Calculated properties

Q: What does PBEsol give for YInN2 (P4/nmm, tetragonal)?
A: The computed E_gap is 0.66 eV.

Q: What does PW91 give for Ge6SSe2Te3 (C2, monoclinic)?
A: The computed E_gap is 0.26 eV.